Calculated properties

Formula & Symmetry & System & Method & Remark & Result \\
\hline
Mo4Rh8Co3Ni & Cm, monoclinic & biaxially strained by -1% in the (010) plane & MACE-MPA-0 (machine-learned potential) & - & atomic volume 13.4 Å³/atom \\
NaCaIrH6 & P4/nmm, tetragonal & - & HSE06 & - & electron band mass 0.53 m_0 \\
NiGe2P3 & Cm, monoclinic & keeping the NiSi2P3 lattice & AM05 & - & computed band gap E_g 0.00 eV \\
TaRuCu3Pt & Cm, monoclinic & Cm ordering, 42% unlike pairs & r2SCAN & - & ρ 13.76 g/cc; ⟨d_NN⟩ 2.509 Å; lattice constant a 8.504 Å; lattice constant b 4.750 Å; c 8.409 Å; conventional-cell β 108.4 degrees \\
LuFeNO & P4/mmm & - & rSCAN & doubtful: it includes the strain energy of another functional's geometry & E_form -1.70 eV atom⁻¹ \\
Mn6RuPd & Pm-3, cubic & keeping the V6RuPd lattice & PBEsol & - & magnetic moment 1.50 μ_B/atom \\
SrCaNI & P-3m1, trigonal & - & PET-OMat-S (machine-learned potential) & - & Debye temperature from elastic constants 282.8 K \\
Mg4Sn3 & Immm, orthorhombic & - & optB88-vdW & - & DOS near E_F (about ±0.2 eV) 0.407 states/eV per atom \\
C10H18Br2N4Se2Sn & P-1 & - & HSE06+D3(BJ) & doubtful: it includes the strain energy of another functional's geometry & E_form -0.18 eV atom⁻¹ \\
Ba2AuN & R3m, rhombohedral & - & HSE06 & doubtful: it includes the strain energy of another functional's geometry & E_form -0.53 eV atom⁻¹ \\
IrCu2Ni & I4/mmm & - & r2SCAN & - & magnetic moment 0.32 μ_B/atom \\
KAuCdS2 & P2/c & - & PET-MAD-S 1.6 (machine-learned potential) & - & atomic volume 26.2 Å³/atom \\
nickel trialuminide (NiAl3) & Pmmm, orthorhombic & under biaxial strain of +1.6% in the (001) plane, other dimensions fixed & r2SCAN & - & DOS near E_F (about ±0.2 eV) 0.393 states/eV per atom; avg. Fermi velocity v_F 7.746 10⁵ m/s; strain energy per atom 5.504 meV/atom; mean biaxial stress (tension positive) 3.898 GPa \\
Co2Al3 & P63/mmc & at 6 GPa & PBEsol+DMFT & - & largest long-lived d-shell local moment in the paramagnetic state 0.191 Bohr magnetons; highest instantaneous on-site magnetic moment of the d electrons 1.330 Bohr magnetons; quasiparticle mass enhancement 1/Z 1.345 \\
Rb2CaH4 & I4/mmm, tetragonal & - & PBEsol & - & m_h* (harmonic average over directions) 1.365 m_0 \\
Zr4N2SbS & P-6m2, hexagonal & - & PBEsol & - & lowest q = 0 optical phonon frequency ν_opt (minus sign if imaginary) 98.71 cm^-1 \\
NbW4Mo2 & Cm, monoclinic & - & r2SCAN & - & DOS near E_F (about ±0.2 eV) 0.384 states/eV per atom \\
ZrW2VC4 & C2/m, monoclinic & - & r2SCAN & - & DOS near E_F (about ±0.2 eV) 0.375 states/eV per atom \\
Sr4TeSe3 & Imma & - & PBEsol & - & energy per atom referenced to the P4/mmm atomic arrangement -1.423 meV/atom; m_h* (harmonic average over directions) 0.384 m_0 \\
MoCu2B4 & Immm & +0.75% uniaxial strain along [010] & PBEsol & - & atomic volume 8.8 Å³/atom \\
TaNb3Co2Si4 & Cm, monoclinic & - & PET-OMat-S (machine-learned potential) & - & lowest q = 0 optical phonon frequency ν_opt (minus sign if imaginary) 108.7 cm^-1 \\
Ni3HgAl2 & P4/mmm, tetragonal & - & HSE06 & - & computed band gap E_g 0.00 eV \\
CTe2 & P42/mnm & - & r²SCAN+D3(BJ)-ATM & - & computed band gap E_g 0.92 eV \\
Fe6Ga2N & Fm-3m & - & r2SCAN & - & DOS near E_F (about ±0.2 eV) 0.829 states/eV per atom; spin polarization around the Fermi energy -59.94 %; largest atomic spin magnetic moment 2.540 Bohr magnetons \\